Relaxed structures from a DFT study of cyclo[CH2CH2CH2CH2CH2CH2CHCH] adsorbed on Al/Cu-terminated θ-CuAl2(101)

They can include metastable forms and reference structures, such as a clean host or a free molecule. Learned potentials proposed many of the starting structures, and made any amorphous part.

A slab (Al48C8Cu24H14), relaxed in rev-vdW-DF2 with the first 30 atoms held:
94
Lattice="12.0884 0 0 -3.0221 11.6434 0 0 0 25" pbc="T T F"
Al 3.979 2.763 6
Al 10.023 2.763 6
Al 0.957 6.644 6
Al 7.001 6.644 6
Al -2.065 10.525 6
Al 3.979 10.525 6
Cu 0 1.254 6.348
Cu 6.044 1.254 6.348
Cu 3.022 5.135 6.348
Cu 9.066 5.135 6.348
Cu 0 9.016 6.348
Cu 6.044 9.016 6.348
Al 0.957 3.626 6.696
Al 7.001 3.626 6.696
Al 3.979 7.507 6.696
Al 10.023 7.507 6.696
Al 0.957 11.388 6.696
Al 7.001 11.388 6.696
Al 2.065 1.235 7.896
Al 8.11 1.235 7.896
Al -0.957 5.116 7.896
Al 5.088 5.116 7.896
Al 2.065 8.997 7.896
Al 8.11 8.997 7.896
Cu 3.022 3.607 8.244
Cu 9.066 3.607 8.244
Cu 0 7.488 8.244
Cu 6.044 7.488 8.244
Cu 3.022 11.369 8.244
Cu 9.066 11.369 8.244
Al 5.071 2.083 8.595
Al 11.106 2.07 8.592
Al 2.056 5.973 8.589
Al 8.092 5.965 8.591
Al -0.98 9.839 8.584
Al 5.069 9.845 8.59
Al 0.946 3.587 9.707
Al 0.971 11.317 9.732
Al 7.013 3.568 9.762
Al 3.995 7.449 9.763
Al 10.034 7.447 9.758
Al 7.01 11.325 9.761
Cu -0.017 5.93 10.138
Cu 6.032 5.923 10.149
Cu 9.051 9.802 10.148
Cu 9.053 2.043 10.15
Cu 3.003 2.052 10.158
Cu 3.01 9.801 10.152
Al 0.953 0.495 10.514
Al 7.022 0.484 10.507
Al 3.991 4.381 10.505
Al 10.026 4.383 10.499
Al 0.963 8.254 10.507
Al 7.01 8.253 10.509
Al 5.063 1.99 11.625
Al 2.012 5.865 11.644
Al -1.003 9.748 11.647
Al 11.099 2.013 11.653
Al 8.062 5.874 11.657
Al 5.045 9.758 11.653
Cu 3.05 0.409 11.979
Cu 9.099 0.431 12.04
Cu 0.007 4.315 12.008
Cu 6.063 4.303 12.041
Cu 3.04 8.179 12.037
Cu 9.087 8.184 12.038
Al 7.719 2.524 12.347
Al 1.699 2.6 12.29
Al -1.357 6.395 12.347
Al 4.685 6.392 12.347
Al 1.66 10.273 12.337
Al 7.707 10.276 12.345
H 3.602 3.375 14.682
H 2.733 1.148 14.75
H 2.089 5.327 14.773
H 0.397 0.63 14.877
H -0.08 2.33 14.919
C 2.541 3.237 14.93
C 2.044 1.976 14.957
H 0.697 4.3 15.14
C 0.638 1.603 15.338
C 1.77 4.443 15.351
C 0.396 1.5 16.858
C 1.963 4.739 16.855
H 11.515 0.993 16.997
H 2.987 5.116 17.021
H 1.281 5.566 17.119
H -0.373 3.505 17.16
H 1.158 0.838 17.307
C 0.364 2.828 17.629
H 2.533 2.817 17.681
C 1.718 3.551 17.794
H -0.038 2.605 18.63
H 1.801 3.932 18.824

A slab (Al48C8Cu24H14), relaxed in rev-vdW-DF2 with the first 30 atoms held:
94
Lattice="12.0884 0 0 -3.0221 11.6434 0 0 0 25" pbc="T T F"
Al 3.979 2.763 6
Al 10.023 2.763 6
Al 0.957 6.644 6
Al 7.001 6.644 6
Al -2.065 10.525 6
Al 3.979 10.525 6
Cu 0 1.254 6.348
Cu 6.044 1.254 6.348
Cu 3.022 5.135 6.348
Cu 9.066 5.135 6.348
Cu 0 9.016 6.348
Cu 6.044 9.016 6.348
Al 0.957 3.626 6.696
Al 7.001 3.626 6.696
Al 3.979 7.507 6.696
Al 10.023 7.507 6.696
Al 0.957 11.388 6.696
Al 7.001 11.388 6.696
Al 2.065 1.235 7.896
Al 8.11 1.235 7.896
Al -0.957 5.116 7.896
Al 5.088 5.116 7.896
Al 2.065 8.997 7.896
Al 8.11 8.997 7.896
Cu 3.022 3.607 8.244
Cu 9.066 3.607 8.244
Cu 0 7.488 8.244
Cu 6.044 7.488 8.244
Cu 3.022 11.369 8.244
Cu 9.066 11.369 8.244
Al 5.069 2.075 8.595
Al 11.109 2.082 8.593
Al 2.049 5.964 8.589
Al 8.1 5.977 8.585
Al -0.976 9.843 8.59
Al 5.064 9.836 8.582
Al 6.996 3.598 9.71
Al 7.02 11.312 9.726
Al 0.967 3.565 9.759
Al 3.992 7.444 9.758
Al 10.039 7.448 9.761
Al 0.966 11.323 9.762
Cu 3.004 2.041 10.146
Cu -0.01 5.921 10.146
Cu 6.031 5.931 10.137
Cu 3.006 9.797 10.149
Cu 9.055 9.798 10.15
Cu 9.036 2.054 10.171
Al 0.977 0.48 10.504
Al 7.002 0.473 10.502
Al 3.985 4.385 10.495
Al 10.029 4.386 10.505
Al 0.965 8.25 10.508
Al 7.015 8.246 10.505
Al 5.026 2.006 11.636
Al 11.11 1.993 11.605
Al 5.045 9.734 11.647
Al 2.02 5.873 11.654
Al 8.056 5.862 11.663
Al -1.004 9.751 11.656
Cu 3.046 0.423 12.04
Cu 9.111 0.391 11.963
Cu 0.022 4.303 12.037
Cu 6.058 4.317 12.005
Cu 3.044 8.179 12.038
Cu 9.086 8.175 12.039
Al 1.666 2.513 12.347
Al 7.636 2.497 12.306
Al -1.356 6.395 12.341
Al 4.693 6.396 12.348
Al 1.655 10.266 12.345
Al 7.707 10.256 12.342
H 9.783 3.68 14.289
H 8.998 1.328 14.572
C 8.321 2.171 14.763
H 8.229 4.317 14.846
H 6.689 0.847 14.942
H 6.131 3.839 14.875
C 7.016 1.891 15.027
C 8.96 3.507 15.005
H 4.989 2.522 15.155
C 5.987 2.897 15.437
C 9.524 3.6 16.437
H 10.402 2.937 16.526
H 9.896 4.629 16.578
C 5.978 3.218 16.949
H 7.291 4.946 16.909
H 5.06 3.796 17.148
H 8.325 2.17 17.542
H 5.882 2.278 17.521
C 8.522 3.256 17.546
C 7.178 4.012 17.489
H 9.017 3.463 18.508
H 6.911 4.332 18.509

A slab (Al48C8Cu24H14), relaxed in rev-vdW-DF2 with the first 30 atoms held:
94
Lattice="12.0884 0 0 -3.0221 11.6434 0 0 0 25" pbc="T T F"
Al 3.979 2.763 6
Al 10.023 2.763 6
Al 0.957 6.644 6
Al 7.001 6.644 6
Al -2.065 10.525 6
Al 3.979 10.525 6
Cu 0 1.254 6.348
Cu 6.044 1.254 6.348
Cu 3.022 5.135 6.348
Cu 9.066 5.135 6.348
Cu 0 9.016 6.348
Cu 6.044 9.016 6.348
Al 0.957 3.626 6.696
Al 7.001 3.626 6.696
Al 3.979 7.507 6.696
Al 10.023 7.507 6.696
Al 0.957 11.388 6.696
Al 7.001 11.388 6.696
Al 2.065 1.235 7.896
Al 8.11 1.235 7.896
Al -0.957 5.116 7.896
Al 5.088 5.116 7.896
Al 2.065 8.997 7.896
Al 8.11 8.997 7.896
Cu 3.022 3.607 8.244
Cu 9.066 3.607 8.244
Cu 0 7.488 8.244
Cu 6.044 7.488 8.244
Cu 3.022 11.369 8.244
Cu 9.066 11.369 8.244
Al 5.084 2.093 8.591
Al 11.112 2.085 8.581
Al 2.051 5.96 8.629
Al 8.08 5.957 8.605
Al -0.979 9.837 8.583
Al 5.07 9.85 8.582
Al 10.032 7.446 9.741
Al 3.986 7.476 9.737
Al 0.941 11.346 9.732
Al 7.024 11.316 9.74
Al 0.956 3.559 9.76
Al 7.042 3.563 9.763
Cu 9.071 2.027 10.134
Cu 3.01 2.06 10.145
Cu 2.976 9.824 10.11
Cu 9.047 9.792 10.133
Cu -0.036 5.917 10.154
Cu 6.035 5.914 10.209
Al 7.041 0.455 10.447
Al 0.95 0.501 10.496
Al 7.033 8.186 10.53
Al 0.917 8.289 10.484
Al 3.994 4.404 10.563
Al 9.891 4.422 10.598
Al 5.05 1.895 11.614
Al 11.086 2.011 11.622
Al 5.017 9.748 11.621
Al 2.043 5.943 11.688
Al -1.018 9.777 11.663
Cu 3.003 0.437 12.024
Cu 9.131 0.356 12.005
Cu 6.107 4.145 11.991
Cu 0.014 4.324 12.028
Al 7.976 5.908 12.009
Cu 9.112 8.195 12.027
Cu 2.945 8.261 11.983
Al 7.696 2.304 12.337
Al 1.648 2.529 12.34
Al -1.344 6.43 12.334
Al 4.87 6.842 12.296
Al 7.737 10.249 12.336
Al 1.656 10.345 12.326
H 6.248 4.628 13.806
C 6.925 5.527 13.788
H 6.598 7.664 13.873
C 5.995 6.734 13.966
H 8.925 4.965 14.525
C 7.934 5.247 14.931
H 3.531 5.57 14.855
H 5.036 3.72 15.023
H 7.424 3.191 15.317
C 5.236 6.831 15.294
H 4.647 7.765 15.283
H 8.105 6.193 15.477
C 4.289 5.683 15.655
C 7.521 4.129 15.901
C 4.909 4.3 15.953
H 5.968 6.962 16.115
H 4.161 3.734 16.532
H 8.363 3.958 16.594
H 3.729 6.001 16.551
C 6.241 4.304 16.734
H 6.317 5.217 17.351
H 6.222 3.468 17.452

A slab (Al48C8Cu24H14), relaxed in rev-vdW-DF2 with the first 30 atoms held:
94
Lattice="12.0884 0 0 -3.0221 11.6434 0 0 0 25" pbc="T T F"
Al 3.979 2.763 6
Al 10.023 2.763 6
Al 0.957 6.644 6
Al 7.001 6.644 6
Al -2.065 10.525 6
Al 3.979 10.525 6
Cu 0 1.254 6.348
Cu 6.044 1.254 6.348
Cu 3.022 5.135 6.348
Cu 9.066 5.135 6.348
Cu 0 9.016 6.348
Cu 6.044 9.016 6.348
Al 0.957 3.626 6.696
Al 7.001 3.626 6.696
Al 3.979 7.507 6.696
Al 10.023 7.507 6.696
Al 0.957 11.388 6.696
Al 7.001 11.388 6.696
Al 2.065 1.235 7.896
Al 8.11 1.235 7.896
Al -0.957 5.116 7.896
Al 5.088 5.116 7.896
Al 2.065 8.997 7.896
Al 8.11 8.997 7.896
Cu 3.022 3.607 8.244
Cu 9.066 3.607 8.244
Cu 0 7.488 8.244
Cu 6.044 7.488 8.244
Cu 3.022 11.369 8.244
Cu 9.066 11.369 8.244
Al 5.065 2.074 8.582
Al 11.112 2.081 8.589
Al 2.047 5.957 8.594
Al 8.088 5.963 8.594
Al -0.973 9.845 8.59
Al 5.077 9.858 8.585
Al 7.019 3.551 9.729
Al 3.976 7.477 9.712
Al 0.965 3.56 9.761
Al 10.032 7.447 9.76
Al 0.97 11.325 9.759
Al 7.016 11.329 9.762
Cu 3.005 2.034 10.149
Cu 9.055 2.036 10.149
Cu -0.021 5.922 10.145
Cu 3.008 9.812 10.137
Cu 9.055 9.802 10.147
Cu 6.015 5.934 10.17
Al 0.965 0.487 10.509
Al 7.014 0.484 10.505
Al 3.983 4.352 10.5
Al 10.039 4.364 10.505
Al 0.961 8.267 10.494
Al 7.007 8.265 10.506
Al 5.044 1.973 11.648
Al 2.004 5.886 11.623
Al 8.081 5.875 11.617
Al 11.084 1.99 11.654
Al 5.033 9.744 11.661
Al -1.003 9.754 11.655
Cu 3.044 0.416 12.039
Cu 9.085 0.414 12.038
Cu 0.023 4.304 12.039
Cu 6.087 4.275 11.969
Cu 3.037 8.196 12.002
Cu 9.086 8.184 12.039
Al 1.653 2.503 12.344
Al 7.706 2.496 12.342
Al -1.358 6.394 12.347
Al 4.608 6.367 12.316
Al 1.671 10.275 12.348
Al 7.706 10.271 12.344
H 6.59 7.601 14.433
H 5.882 5.221 14.647
C 5.162 6.033 14.812
H 2.902 7.608 14.813
H 3.579 4.644 14.899
H 4.982 8.173 14.9
C 3.858 5.699 15.009
H 1.803 6.242 15.028
C 5.734 7.392 15.098
C 2.767 6.659 15.366
C 6.209 7.497 16.562
H 7.104 6.866 16.701
H 6.533 8.539 16.728
C 2.658 6.978 16.874
H 3.902 8.755 16.903
H 1.708 7.519 17.017
H 2.564 6.035 17.44
C 3.792 7.818 17.479
H 5.002 6.02 17.593
C 5.158 7.112 17.61
H 3.458 8.128 18.482
H 5.591 7.333 18.599

A slab (Al48C8Cu24H14), relaxed in rev-vdW-DF2 with the first 30 atoms held:
94
Lattice="12.0884 0 0 -3.0221 11.6434 0 0 0 25" pbc="T T F"
Al 3.979 2.763 6
Al 10.023 2.763 6
Al 0.957 6.644 6
Al 7.001 6.644 6
Al -2.065 10.525 6
Al 3.979 10.525 6
Cu 0 1.254 6.348
Cu 6.044 1.254 6.348
Cu 3.022 5.135 6.348
Cu 9.066 5.135 6.348
Cu 0 9.016 6.348
Cu 6.044 9.016 6.348
Al 0.957 3.626 6.696
Al 7.001 3.626 6.696
Al 3.979 7.507 6.696
Al 10.023 7.507 6.696
Al 0.957 11.388 6.696
Al 7.001 11.388 6.696
Al 2.065 1.235 7.896
Al 8.11 1.235 7.896
Al -0.957 5.116 7.896
Al 5.088 5.116 7.896
Al 2.065 8.997 7.896
Al 8.11 8.997 7.896
Cu 3.022 3.607 8.244
Cu 9.066 3.607 8.244
Cu 0 7.488 8.244
Cu 6.044 7.488 8.244
Cu 3.022 11.369 8.244
Cu 9.066 11.369 8.244
Al 5.067 2.083 8.594
Al 11.11 2.075 8.591
Al 2.055 5.973 8.587
Al 8.094 5.965 8.589
Al -0.978 9.84 8.584
Al 5.069 9.845 8.59
Al 0.952 3.587 9.717
Al 0.973 11.318 9.735
Al 7.012 3.566 9.759
Al 3.993 7.45 9.761
Al 10.034 7.447 9.756
Al 7.01 11.325 9.761
Cu 9.05 2.042 10.149
Cu -0.013 5.929 10.139
Cu 6.035 5.923 10.145
Cu 9.051 9.801 10.15
Cu 2.996 2.054 10.167
Cu 3.01 9.8 10.151
Al 0.957 0.485 10.505
Al 7.02 0.483 10.506
Al 3.988 4.386 10.505
Al 10.029 4.382 10.498
Al 0.967 8.251 10.507
Al 7.01 8.253 10.508
Al 5.062 1.995 11.614
Al 11.082 2.006 11.639
Al -1.001 9.745 11.649
Al 2.015 5.865 11.657
Al 8.066 5.876 11.654
Al 5.043 9.754 11.655
Cu 3.058 0.406 11.98
Cu 9.092 0.426 12.04
Cu 0.015 4.314 12.006
Cu 6.068 4.307 12.036
Cu 3.04 8.18 12.039
Cu 9.087 8.183 12.037
Al 1.623 2.519 12.322
Al 7.712 2.518 12.347
Al -1.353 6.4 12.34
Al 4.692 6.403 12.34
Al 1.66 10.266 12.342
Al 7.703 10.274 12.345
H 4.087 3.56 14.529
H 2.579 4.452 14.598
H 3.014 1.446 14.713
H 11.3 2.922 14.761
C 2.389 2.323 14.923
H 0.753 4.903 15
H 0.774 1.015 15.086
C 3.129 3.627 15.072
C 1.083 2.064 15.188
C -0.038 2.977 15.579
C 0.249 4.453 15.867
H -0.724 4.971 15.921
H -0.551 2.514 16.444
C 3.423 3.989 16.547
H 3.827 5.017 16.565
H 4.228 3.332 16.919
C 1.006 4.746 17.176
H 1.301 5.811 17.176
C 2.23 3.879 17.498
H 1.92 2.823 17.569
H 0.295 4.631 18.012
H 2.58 4.152 18.508
